Computed values

At the MACE-MPA-0 (machine-learned potential) level, UCoAl4 (No. 189) (uniaxial strain ε = +2% along [0001]) shows an energy relative to the unstrained cell of 2.938 meV/atom and a uniaxial stress, positive in tension of 2.895 GPa.